{"compound": "Sc2NbB6", "space_group": "P6/mmm", "method": "BLYP", "volume [Å³ per atom]": 10.0}
{"compound": "SnCu2Cl6", "space_group": "R3", "method": "r2SCAN+D3(BJ)", "volume [Å³ per atom]": 22.9}